Computed values

| crystal | space group | method | lowest photon energy with direct absorption coefficient α_dir ≥ 1 μm⁻¹ [eV] | calculated absorption onset relative to the band gap [eV] | lowest photon energy with direct absorption coefficient α_dir ≥ 10 μm⁻¹ [eV] | direct contribution to the absorption coefficient at 589 nm [per μm] | limiting efficiency of a 0.5-micrometre-thick solar cell based on the direct absorption spectrum [%] |
|---|---|---|---|---|---|---|---|
| CaSe2O5 | #60 | r²SCAN shifted to the HSE06 gap | 4.92 | 0.09 | 5.34 | 0.00 | 0.0 |
| PuFr5O6 | #12 | r²SCAN+rVV10 shifted to the HSE06 gap | 3.47 | 0.12 | 3.62 | 0.00 | 1.4 |
| C16H21NO2 | #4 | r²SCAN+rVV10 shifted to the HSE06 gap | 5.00 | 0.12 | 5.77 | 0.00 | 0.0 |
| MgCaSrF6 | #163 | r²SCAN shifted to the HSE06 gap | 9.16 | 0.10 | 9.72 | 0.00 | 0.0 |
| BiAgCsF6 | #1 | r²SCAN shifted to the HSE06 gap | 2.90 | 0.05 | 3.51 | 0.00 | 2.2 |
| C10H11CoNO8 | #4 | r²SCAN+rVV10 shifted to the HSE06 gap | 3.47 | 0.00 | 5.08 | 0.00 | 0.9 |
| AlInMnS4 | #82 | r²SCAN shifted to the HSE06 gap | 3.41 | 0.13 | 3.90 | 0.00 | 1.8 |
| LiB6O9F | #33 | r²SCAN shifted to the HSE06 gap | 8.66 | 0.30 | 9.11 | 0.00 | 0.0 |
| CrCaO4 | #63 | r²SCAN shifted to the HSE06 gap | 4.18 | 0.01 | 4.33 | 0.00 | 0.0 |
| Al2TiI2Br6 | C2/m | r²SCAN+U+rVV10 shifted to the HSE06 gap | 3.97 | 0.99 | 5.18 | 0.00 | 0.2 |
| LaPb2SbO6 | #148 | r²SCAN shifted to the HSE06 gap | 4.00 | 0.00 | 4.40 | 0.00 | 0.0 |
| KCuRhF6 | Imma | r²SCAN shifted to the HSE06 gap | 3.81 | 0.34 | 4.06 | 0.00 | 0.4 |
| KAsO2 | #57 | r²SCAN shifted to the HSE06 gap | 5.21 | 0.08 | 5.38 | 0.00 | 0.0 |
| V2CoHgO7 | #5 | r²SCAN+U shifted to the HSE06 gap | 3.08 | 0.22 | 3.59 | 0.00 | 4.1 |
| UBa2KO5 | #71 | r²SCAN+U shifted to the HSE06 gap | 4.05 | 0.65 | 5.36 | 0.00 | 0.6 |
| SbCl3 | #62 | r²SCAN+rVV10 shifted to the HSE06 gap | 4.58 | 0.07 | 4.84 | 0.00 | 0.0 |